DFT (LDA) gives NaCl-type SrO with 1 Mg substituted for Sr per 16 formula units (monodomain R3m crystal, stress-free lattice, a ≤ b ≤ c in the pseudocubic frame, fixed-strain values at 0 K) (remark: not checked against measurements) a permittivity between fields of ±1 MV/cm (along c) of 17.9, a polarization induced by 1 MV/cm (along c, in the stiffer sense) of 1.47 μC/cm², an energy density stored at 1 MV/cm (along c, in the stiffer sense) of 0.73 J/cm³, a polarization induced by 1 MV/cm (along c, in the softer sense) of 1.53 μC/cm² and an energy density stored at 1 MV/cm (along c, in the softer sense) of 0.77 J/cm³.
rev-vdW-DF2 predicts that Ga substitutional at the Mo site of freestanding single-layer 2H-MoTe2 (remark: such values missed their lab check) has a transition level above valence band (+1/0) of 0.04 eV, a transition level below conduction band (+1/0) of 1.07 eV, a transition level relative to the vacuum level (+1/0) of -5.04 eV, a transition level above valence band (0/-1) of 0.60 eV, a transition level below conduction band (0/-1) of 0.51 eV and a transition level relative to the vacuum level (0/-1) of -4.48 eV.
r2SCAN on HSE06 geometries gives the W interstitial in alpha-Al2O3 (space group R-3c, no. 167) (charge +2, spin 1, about S6 symmetry, nucleus: Al with 6 O at 1.82 to 2.00 Å, 3.71 Å from the atom with the most spin, mean of 6 alike) (remark: the isotropic part lacks core polarization) an isotropic ²⁷Al hyperfine coupling a of 4.55 MHz and an axial ²⁷Al hyperfine coupling b (A∥ = a + 2b) of 0.60 MHz.
r2SCAN ΔSCF on r2SCAN+rVV10 geometries gives a W atom (bonded to O and 4 Cl, and to O of the surface) of intact adsorbed WOCl4 on O-precovered Ru(0001) (0.25 ML, hcp sites, 2×2) (areal coverage of 0.99 per square nanometer) (remark: its lab check passed, but had no case like this; its calibration, in a metal, may not carry over; at best metastable, as a reacted form is lower; less sure for a transition metal in a compound) a core-level W 4f7/2 binding energy (from the Fermi level, calibrated to one measured line) of 33.33 eV.
RPBE-D3//r2SCAN+rVV10 gives GaMe3 adsorbed on fluorinated monoclinic ZrO2(001), with 7.5 bridging F per nm² (molecular adsorption, coverage 0.93 nm⁻²) (remark: not checked against measurements) an adsorption energy (negative if bound) of -0.63 eV.
r2SCAN+rVV10//rev-vdW-DF2 gives the TiI4* + H* → TiI3* + HI* step on Al-terminated Al3Ti(110) bearing a H precoverage of 17.1 atoms per nm² (periodic surface cell of 1.4 square nanometres) (remark: the same calculation in rev-vdW-DF2 missed its lab check on clean surfaces' barriers; the surface itself rearranges; the layer rearranges into a higher form than its reference, and a lower one may exist; an adsorbed state may be short-lived; it may split as it lands; close to its periodic image, so may depend on the cell's size; the search may have missed a lower arrangement of the layer) an activation barrier from the separately adsorbed reactants of 1.52 eV.
rev-vdW-DF2 predicts that the reaction HCOOH* → CHOH* + O* on Ir(111) precovered with 2.5 Me-amd per nm² (1.61 nm² cell, Me-amd: N,N'-dimethylacetamidinate) (remark: not checked against measurements) has a reaction energy (each species adsorbed separately) of 0.41 eV.
r2SCAN+rVV10 gives a gain peak (mostly the antisymmetric Si-O stretch of O bonded to two Si) in the infrared difference spectrum (after less before, reacting groups only, field normal to the surface, 20 cm-1 line width) of the step O-SiMe3* + SiH2Cl2 → O-SiH2Cl* + SiMe3Cl (earlier: SiMe3(NMe2) binds at O-H and loses NMe2 as HNMe2) on hydroxylated (101) face of α-cristobalite SiO2 with 4.9 OH nm⁻² present as single silanols (slab model with a cell area of 1.6 nm²) (remark: not checked against measurements; the product may have lower forms) an infrared intensity gained (per cell, as that of one line of the same height) of 290 km/mol.